Calculations on orthorhombic NbTiGdCaO7 [#74] with Meep, on r2SCAN with the gap of HSE06 yield an ER of the wire-grid polarizer (WGP) at 193 nm of 23.0 dB and a wire-grid polarizer transmittance at 193 nm of 29 %. Calculations on cubic Ca6HfO8 (calcium hafnium oxide) [#225] with r²SCAN yield a net magnetization of 0.00 Bohr magnetons per atom. Calculations on EuTiO3 [Pm-3m] with r²SCAN yield an enthalpy of formation of -3.47 eV per atom. Calculations on a (1 1 0)-oriented surface of InSb (indium monoantimonide) with r2SCAN+rVV10 yield a γ_surf of 0.55 J/m^2.